Simulation summary

crystal; system; functional; remark; oxygen K-edge absorption threshold shift ΔE relative to the same atom in the absence of the defect [eV]; O K-edge XAS spectral centroid relative to that of the same atom in the absence of the defect [eV]
non-crystalline In-Ga oxide of metal composition In:Ga = 3:1; "O atom (neighbours Ga at 1.93 Å (which has 4 O), In at 2.20 Å (5 O), In at 2.37 Å (5 O), In at 2.42 Å (6 O); 3.18 Å from the defect) at an O vacancy (charge 0; the missing O was bonded to 2 In and 2 Ga; nearest metals Ga at 1.7 Å, In at 2.3 Å, Ga at 2.4 Å, In at 2.5 Å and Ga at 3.5 Å)"; r2SCAN with half a core hole; "such values missed their lab check; a learned potential made the glass; the structure isn't a minimum in HSE06; it may ionize in a larger cell"; 0.55; -0.17